Calculated properties

| formula | system | theory | remark | result |
|---|---|---|---|---|
| monoclinic (P21/c) HfO2 with uncompensated vacancies on 3.12% of the O sites | clamped to the polar phase's (001) plane at 0% biaxial strain, in its own lowest orientation, Hf32O62 cell | r2SCAN+rVV10 | not checked against measurements | direction-averaged clamped-strain static permittivity 17.6; static permittivity normal to the film at fixed strain, with its long axis along the film's normal and its twofold axis in the film's plane 14.7; ⟨ε∞⟩ 5.04; smallest principal component of the clamped static dielectric tensor 14.4; intermediate principal static κ at fixed strain 18.9; largest eigenvalue of the static dielectric tensor at fixed strain 19.6 |
| ZrO2 with the monoclinic P21/c structure and dual cation substitution by Gd (12.5%) and Ta (12.5%) | zero pressure, one Zr24Gd4Ta4O64 SQS | r²SCAN | - | direction-averaged clamped-strain static permittivity 21.2; smallest principal component of the clamped static dielectric tensor 16.9; intermediate principal static κ at fixed strain 22.3; largest eigenvalue of the static dielectric tensor at fixed strain 24.4 |
| Pca2₁ Hf0.5Zr0.5O2 with 6.25% Er on cation sites, compensated by vacancies on 1.56% of O sites | (001)-oriented film at +2% biaxial strain, single Hf15Zr15Er2O63 special quasirandom structure | r²SCAN | not checked against measurements | direction-averaged clamped-strain static permittivity 26.1; clamped out-of-plane dielectric constant of the film (static) 27.5; ⟨ε∞⟩ 4.78; clamped static relative permittivity along a (long axis) 21.4; ε22^S (static) 29.4; low-frequency dielectric constant along [001], the polar axis, at constant strain 27.5 |
| anatase TiO2:Ba,Ta (1 Ba and 2 Ta at Ti sites, 8-formula-unit cell) | minimum-energy configuration among those examined, no residual stress, sp. gr. P2, anatase parent-cell axes (a ≤ b), monodomain at constant strain and 0 K | r2SCAN+rVV10 with PBEsol's Born charges and ε∞ | this method missed its lab check | directionally averaged static relative permittivity εr 30.7; zero-frequency relative permittivity along a 34.8; static εr along b 34.8; total (ionic + electronic) dielectric constant in the c direction 22.6 |
| polar orthorhombic (Pca21) HfO2 with Gd on 6.25% of the cation sites and F on 3.12% of the anion sites | stress-free, one quasi-random Hf30Gd2O62F2 cell | GGA-PBEsol | - | direction-averaged clamped-strain static permittivity 22.1; clamped static relative permittivity along a (long axis) 19.5; ε22^S (static) 24.2; low-frequency dielectric constant along [001], the polar axis, at constant strain 22.6 |
| (001) SrTiO3/SrZrO3 perovskite SL | 1 and 1 cation planes in turn, stress-free, space group Pc, pseudocubic axes a ≤ b, single domain at 0 K and fixed strain | GGA-PBEsol | the same calculation in r2SCAN+rVV10 missed its lab check; the cell is polar, so this may be a frozen ferroelectric's response; omits the quantum motion that keeps real SrTiO3 non-polar | directionally averaged static relative permittivity εr 49.7; ε⊥(ω = 0) normal to the layers 57.4; zero-frequency relative permittivity along a 45.9; static εr along b 45.9; total (ionic + electronic) dielectric constant in the c direction 57.4 |
| rutile TiO2 with 1 Ti replaced by Ge in a supercell of 8 formula units | (110) layer, 0% equibiaxial strain, C2/m monodomain, rutile aristotype axes a ≤ b, constant-strain conditions at 0 K | r2SCAN+rVV10 with PBEsol's Born charges and ε∞ | this method missed its lab check; for one orientation of the dopants; undoped rutile TiO2 comes out much too soft | directionally averaged static relative permittivity εr 135; static dielectric constant perpendicular to the film 116; zero-frequency relative permittivity along a 127; static εr along b 127; total (ionic + electronic) dielectric constant in the c direction 153 |
| Ti-doped tetragonal Hf0.5Zr0.5O2 (P42/nmc) with 6.25% of the cation sites substituted | film constrained in plane to the (111) net of the polar phase, biaxially strained by +1%, own lowest-energy orientation, alloy modeled by one Hf15Zr15Ti2O64 SQS | r2SCAN+rVV10 | this method missed its lab check; the tetragonal cell is distorted, and is tetragonal only on average | direction-averaged clamped-strain static permittivity 55.0; static permittivity normal to the film at fixed strain, with its fourfold axis at about 55° to the film's normal 54.0; smallest principal component of the clamped static dielectric tensor 18.8; intermediate principal static κ at fixed strain 58.8; largest eigenvalue of the static dielectric tensor at fixed strain 87.2 |